DFT results

formula, symmetry, functional, E_f [eV atom⁻¹]
InGaF6, P-31c, r2SCAN meta-GGA, -2.85
Ba3IrO6, Fm-3m, r2SCAN meta-GGA, -2.18
Mn3Sn2Ge, #191, r2SCAN meta-GGA, -0.02
RbNa2BiCl6, #146, r²SCAN+rVV10, -1.82
sodium zinc arsenate, #173, r2SCAN meta-GGA, -1.70
FrSmZnSe3, #63, r²SCAN+rVV10, -1.63
YPtSn2, #63, r2SCAN meta-GGA, -0.74
Nb2MnRu, Fm-3m, r2SCAN meta-GGA, -0.09
MgNi2Ga, #225, r2SCAN meta-GGA, -0.30
K2Cr2TiTe6, #12, r²SCAN+rVV10, -0.80
Rb2MgSnSe4, I-42m, r²SCAN+rVV10, -1.18
Ca2LaCu2GaO7, #46, r²SCAN+U, -2.40
CdMnTeO6, #163, r²SCAN+U, -1.53
La12Ni6O25, #21, r²SCAN+U, -2.98
HfPt7, #139, r2SCAN meta-GGA, -0.59
Co3S8, #148, r2SCAN meta-GGA, -0.36
NpPt, #63, r2SCAN meta-GGA, -1.07
Ca2YNpO6, #146, r2SCAN meta-GGA, -3.46
LiAcPH, #129, r2SCAN meta-GGA, -1.11
LiSrCeCl6, #163, r²SCAN+U, -2.56
SrZnOS, Pnma, r2SCAN meta-GGA, -2.04
TlPb2LaSe4, P2/m, r²SCAN+rVV10, -1.11
Rh6IrGa, #123, r2SCAN meta-GGA, -0.18
TlCeAgS3, #63, r²SCAN+rVV10, -1.20
CoCr2Se3S, #8, r2SCAN meta-GGA, -0.72
RbTlCaCl6, #149, r²SCAN+rVV10, -1.87
Mg2AgAu5, Pbam, r2SCAN meta-GGA, -0.37
CaPd8Pt4, I4/mmm, r2SCAN meta-GGA, -0.22
ordered Ba0.5Ca0.5AgZn, #164, r2SCAN meta-GGA, -0.27
ZrMnRhIr, #216, r2SCAN meta-GGA, -0.77
Ti5Ga4, P63/mcm, r2SCAN meta-GGA, -0.50
C19H10O3, #2, r²SCAN+rVV10, -0.11